Calculated properties

We ran optB88-vdW on rev-vdW-DF2 geometries on an ordered monolayer of the thiol C4H10S (R-SH → RS* + H*, R = butyl, H* on a surface anion) on bare GaN(10-10) (2.43 molecules per nm², 2 per cell) (remark: this kind of calculation missed its lab check; such changes were mostly too negative) and found that its change in work function on coating (the step in the vacuum level, with no band bending) is -0.86 eV.
We ran r2SCAN on HSE06 geometries on S on N's site next to Zn on Al's site in wurtzite AlN (P63mc) (charge +1, spin 1/2, about Cs symmetry, nucleus: S with 3 Al at 2.19 to 2.27 Å and 1 Zn at 2.23 Å, part of the defect, 3.22 Å from the atom with the most spin) (remark: the isotropic part lacks core polarization) and found that its isotropic ³³S hyperfine coupling a is 2.75 MHz and its axial ³³S hyperfine coupling b (A∥ = a + 2b) is 4.54 MHz.
When the etch step (*C)2CH2 + H(g) → (*C)CH3 + *C• (H• breaking the C-C back bond; once the site has reacted with 1 H2) on fully hydrogen-covered diamond(111), a single H on each outermost C (0.88 nm² cell) is calculated with r2SCAN+rVV10 (remark: not checked against measurements), the adsorption energy before reaction (negative if bound) is -0.15 eV.
When the reaction CH3N(CH3)CH2CHN(CH3)CH3* → CH3N(CH3)CH2CH* + N(CH3)2* on Ni/Si-terminated NiSi(010) (axes b < a < c) is calculated with harmonic transition-state theory on rev-vdW-DF2 (remark: this method missed its lab check on barriers), the log10 of the forward rate constant in s⁻¹ (200 °C) is 6.4, the log10 of the forward rate constant in s⁻¹ (300 °C) is 7.7, the log10 of the forward rate constant in s⁻¹ (400 °C) is 8.6 and the log10 of the backward rate constant in s⁻¹ (300 °C, per site at unit coverages) is -0.4.
We ran r2SCAN on r2SCAN+rVV10 geometries on a Hf atom (in a molecule with no bond to the surface; bonded to 4 O) of intact adsorbed Hf(OMe)4 on H/Ru(0001) (1 ML, fcc hollow) (coverage 0.99 per nm²) and found that its Bader charge of Hf (ground state) is 2.57 e.
When As substituting for Ga in monoclinic Ga2O3 (on the Ga site with 4 O neighbours at a mean 1.84 Å, net spin 0 μB at charge +2 and 1 μB at charge +1) is calculated with DFT-HSE06 (remark: one charge is never the lowest (negative U); from an extrapolated curve; such barriers missed their lab check, and real ones can be far lower), the classical capture barrier from the configuration-coordinate curves (electron capture at charge +2) is 0.22 eV and the Marcus capture barrier (electron capture at charge +2) is 0.23 eV.
We ran DFT-r2SCAN on an O atom (bonded to 1 In, 2 Ga and 1 Zn; 2.65 Å from the defect) at interstitial H (charge -1; as H on metal; nearest metals Zn at 1.7 Å, Zn at 2.0 Å, In at 2.4 Å, In at 2.8 Å and Ga at 3.6 Å) in amorphous indium gallium zinc oxide with an atomic ratio of In:Ga:Zn = 2:3:1 (remark: such values missed their lab check; a learned potential made the glass; usually not the lowest form at this charge; includes a lasting rearrangement of the glass) and found that its quadrupole coupling C_Q of ¹⁷O is -3.04 MHz and its field-gradient asymmetry η is 0.74.
When the reaction Ru(chd)(CO)3* → Ru(CO)3* + chd* on Al-terminated RuAl(100) precovered with 6.2 CH3 per nm² (1.61 nm² cell, chd: 1,3-cyclohexadiene) is calculated with RPBE//rev-vdW-DF2 (remark: DFT didn't follow the whole path), the energy of the transition state relative to the gas-phase reactant is 2.82 eV.
We ran DD-PBE0 on r2SCAN geometries on an added Ru atom in a-GeSe (charge -1, Fermi level at mid-gap, mean over cells' lowest sites) (remark: not checked against measurements; a learned potential made the glass; charge or spin leaves the guest in some cells; an electronic state is unsure) and found that its solution energy (against a free Ru atom) is -6.42 eV.
When SiH3SiH2 adsorbed on Si-terminated tetragonal WSi2(112) precovered with 8.0 Cl per nm² (1.24 nm² cell) is calculated with rev-vdW-DF2 (remark: the surface itself rearranges; the layer rearranges into a higher form than its reference, and a lower one may exist; the layer has a lower arrangement that the search missed; may include a further rebuilding of the surface), the net Bader charge on the adsorbate is 0.34 e, the work function change on adsorption is -0.46 eV and the highest harmonic wavenumber of the adsorbate is 2174 cm-1.
When the reaction Ir(CH2CHCHCH2)Cp(g) + 1/2 CH3CH2OH(g) → Ir(s) + CpH(g) + CH2CHCHCH2(g) + 1/2 CH3CHO(g) is calculated with ωB97M(2) with measured sublimation enthalpies (remark: the same calculation in ωB97M-V missed its lab check), the reaction enthalpy at 298 K is 0.94 eV.
We ran RPBE on r2SCAN geometries on Fe substituting for C in CZr (Fm-3m) (remark: not checked against measurements) and found that its solution energy (against bulk Fe and diamond) is 5.04 eV.
We ran ωB97X-D3(BJ) on gaseous YCl3(NMe3) (name: trichloro(trimethylamine)yttrium) and found that its zero-point energy is 3.453 eV.
When vacancy-mediated migration of Fe in Hf (P6_3/mmc) (on Hf's site, paired with a vacancy of Hf) is calculated with DFT-r2SCAN, the magnetic moment of Fe (in the lowest state) is 3.09 μB, the relaxation volume (in the lowest state) is -17.3 Å³ and the shortest Fe-Hf distance (in the lowest state) is 3.02 Å.
When polar orthorhombic (Pca21) Hf0.5Zr0.5O2 with S on 6.25% of the anion sites (stress-free, one quasi-random Hf16Zr16O60S4 cell, uniform polarization reversal with the polar and spacer layers swapping roles) is calculated with r2SCAN+rVV10, the mean travel of the anions relative to the cations is 0.661 Å and the effective charge of an anion over its travel is -1.96 e.
We ran PBEsol + non-self-consistent spin-orbit coupling on rescaled r2SCAN geometries on a freestanding 0.44-nm-thick (101)-oriented thin film of Al3Zr (I4/mmm) (D023 structure, 9 atomic layers, both faces Al-terminated and cut 0.49 Å above the next Al layer, 300 K, current along [010]) (remark: not checked against measurements; the relaxation wasn't fully converged; functionals differ widely on its moments) and found that its ballistic conductance per width (Fermi level shifted by -0.2 eV) is 3.48 G₀/nm, its ballistic conductance per width (Fermi level shifted by -0.1 eV) is 3.05 G₀/nm, its ballistic conductance per width (Fermi level shifted by +0.1 eV) is 3.70 G₀/nm and its ballistic conductance per width (Fermi level shifted by +0.2 eV) is 4.36 G₀/nm.
We ran DD-PBE0 on HSE06 geometries on Ti substituting for Hf paired with Sr substituting for Hf in HfO4Zr (Pc) (polar orthorhombic phase, Hf and Zr in alternate (001) planes, charge -1, spin 1/2, about C1 symmetry, nucleus: Zr with 7 O at 2.02 to 2.40 Å, 2.1 Å from the atom with the most spin) (remark: this charge is never the stable one; the isotropic part lacks core polarization) and found that its axial ⁹¹Zr hyperfine coupling b (A∥ = a + 2b) is 0.81 MHz.
We ran DFT-r2SCAN on an O atom (bonded to 2 In and 1 Ga; 3.54 Å from the defect) at interstitial H (charge -1; as a hydroxyl; nearest metals In at 2.6 Å, In at 2.6 Å, In at 2.7 Å, In at 2.8 Å and In at 3.1 Å) in amorphous indium gallium zinc oxide with an atomic ratio of In:Ga:Zn = 10:1:1 (remark: not checked against measurements; a learned potential made the glass; it may ionize in a larger cell; metals trap two of the electrons, and in HSE06 such forms are almost never as stable as charge +1; without the cell's charged background, about 0.2 eV higher per unit of positive charge; with the core hole its sign may differ) and found that its initial-state O 1s binding-energy shift (relative to its element's mean in the defect-free film) is 0.32 eV and its initial-state O 1s binding-energy shift (relative to the same atom without the defect) is 0.30 eV.
When P substituting for Si paired with Mg substituting for Si in 4H-CSi (4H polytype, charge -1, C1 symmetry, local vibrational mode: the 2nd highest of 2, mostly of atoms other than the defect's P, in a phonon gap) is calculated with DFT-r2SCAN, the share of the mode's kinetic energy (on a C 1.74 Å from the defect's P) is 0.60, the share of the mode's kinetic energy (on a nearby Mg) is 0.05, the share of the mode's kinetic energy (on a C 1.84 Å from the defect's P) is 0.04, the share of the mode's kinetic energy (on a C 1.82 Å from the defect's P) is 0.03 and the share of the mode's kinetic energy (on the defect's P) is 0.02.
We ran r2SCAN with semicore states on an In atom (bonded to 5 O at 2.08 to 2.22 Å) in amorphous indium-zinc oxide (1:3 In:Zn) (defect-free, quenched sample 5) (remark: such values missed their lab check, which had only other elements; a learned potential made the glass) and found that its quadrupole coupling C_Q of ¹¹⁵In is -167 MHz.
We ran optB86b-vdW on r2SCAN geometries on Hf migration by the vacancy mechanism in HfC (Fm-3m) (self-diffusion, rich limits set by the pure elements or spontaneous vacancies, ignoring other compounds) (remark: the same calculation in r2SCAN missed its lab check; a lower path may be missing; diffusion in real samples may be far faster) and found that its activation energy of diffusion with equilibrium vacancies (Hf-rich) is 13.13 eV and its activation energy of diffusion with equilibrium vacancies (C-rich) is 11.71 eV.
When the band of the O-H stretch of OH bonded to Si (one mode per cell) at the reacting site after the step (O)2Hf(NEtMe)2* + H2O → (O)2Hf(NEtMe)(OH)* + HNEtMe (earlier: Hf(NEtMe)4 binds at O-H and loses NEtMe as HNEtMe, then the grafted group loses NEtMe as HNEtMe to another O-H) on amorphous SiO2 surface with 4.1 OH groups per nm² (1.5 nm² cell) is calculated with DFT-PBEsol (remark: one small patch, and a learned potential made the glass; the product may have lower forms), the mean length of the stretching bonds is 0.973 Å.
When the elementary step CHCHCHCHCHCO* + * → CHCHCHCHCH* + CO* on Rh(100) is calculated with rev-vdW-DF2 (remark: this method missed its lab check), the activation barrier from the adsorbed reactant is 0.67 eV.
We ran r2SCAN+rVV10 on a surface O atom (bonded to 2 Sn, and to Ga of the adsorbate; 0.7 Å below the adsorbate-free surface's top heavy atom) beside the adsorbed product of the step O-GaMe2* + H2O → O-GaMe(OH)* + CH4 (earlier: GaMe3 binds at O-H and loses Me as CH4) on hydroxylated rutile-phase SnO2(110) with 4.7 on-top OH and 4.7 bridging OH per square nanometre (coverage 0.78 per nm²) (remark: the product may have lower forms) and found that its shortest bond length O-Sn is 2.06 Å, its longest bond length O-Sn is 2.07 Å and its bond length O-Ga (to the adsorbate) is 1.91 Å.
We ran DFT-HSE06 on Ge substituting for Al paired with C substituting for Al in α-Al2O3 (charge -1, spin 1/2, about C3 symmetry, nucleus: Ge with 3 O at 1.89 Å and 1 C at 1.91 Å, part of the defect and with the most spin) (remark: this charge is never the stable one; the isotropic part lacks core polarization) and found that its principal ⁷³Ge hyperfine value (smallest in size) is -856 MHz, its principal ⁷³Ge hyperfine value (middle in size) is -856 MHz and its principal ⁷³Ge hyperfine value (largest in size) is -918 MHz.
We ran PBE0-D3(BJ)/SMD//B3LYP-D4 on Si-O scission by HF(aq) in SiF3-OZr(OH)3 (Zr silicate cluster) (3 further explicit waters, etchant at 1 mol/L, associative path) (remark: this method missed its lab check; the change with temperature is unreliable; the metal has fewer neighbors than in many solids, so may react far more easily than its film; the metal may hold too few waters; forms with a further bridge, which can be much lower, were left out) and found that its log10 of the Eyring rate per bond in s⁻¹ (80 °C, 1 mol/L of etchant) is 6.8.
When the metathesis reaction NiHCl + AlH3 → NiH2 + AlH2Cl in the gas phase is calculated with CCSD(T)//ωB97X-D3(BJ) (remark: not checked against measurements; a large T1 diagnostic; a ground state's spin is unsure), the reaction enthalpy at 298 K is -8.9 kJ/mol.
When Os on Zr's site in monoclinic ZrO2 (P21/c) (charge +1, spin 3/2, about C1 symmetry, nucleus: O with 1 Os at 1.94 Å and 2 Zr at 2.12 to 2.13 Å, 1.94 Å from the atom with the most spin) is calculated with DFT-HSE06, the net p spin on the atom (in its PAW sphere) is 0.066 electrons.
When Zn-on-Hf substitutional defect near the amorphous HfO2/amorphous InGa3Zn2O8 heterointerface (1.3 Å into the amorphous HfO2 from interface 2, at a site bonded to 6 O, Fermi level at the VBM of amorphous InGa3Zn2O8, against hcp Zn and hcp Hf) is calculated with HISS (remark: one site in one model; a broken-symmetry spin state; a hybrid's energy for a metal is a doubtful reference; not checked against measurements), the formation energy (charge +1) is 9.42 eV.
When gaseous SiH(NEt2)2 (name: bis(diethylamido)hydridosilicon) is calculated with binary-encounter-Bethe (BEB) theory on G0W0 levels//ωB97X-D3(BJ) (remark: not checked against measurements), the total electron-impact ionization cross section at 8 eV is 0.198 Å², the total electron-impact ionization cross section at 10 eV is 0.964 Å², the total electron-impact ionization cross section at 12 eV is 1.96 Å², the total electron-impact ionization cross section at 15 eV is 5.18 Å², the total electron-impact ionization cross section at 20 eV is 12.5 Å² and the total electron-impact ionization cross section at 30 eV is 23.1 Å².
We ran LAK on r2SCAN geometries on an O atom (bonded to 2 In and 1 Ga; 2.86 Å from the defect) at interstitial H (charge -1; as H on metal; nearest metals Zn at 1.6 Å, In at 1.9 Å, Ga at 2.8 Å, In at 2.9 Å and Ga at 3.0 Å) in amorphous indium gallium zinc oxide with an atomic ratio of In:Ga:Zn = 4:1:1 (remark: such values missed their lab check; a learned potential made the glass; usually not the lowest form at this charge; includes a lasting rearrangement of the glass) and found that its quadrupole coupling C_Q of ¹⁷O is 3.16 MHz.
When Sc substituting for Hf in o-HfO2 (Pca2_1) (net spin 1 μB at charge 0 and 0 μB at charge -1) is calculated with DFT-r2SCAN (remark: the same atoms are lower as another defect; from an extrapolated curve; such values missed their lab check), the relaxation energy (charge 0, from the geometry of charge -1) is 0.75 eV and the Huang Rhys factor (charge 0, from the geometry of charge -1) is 24.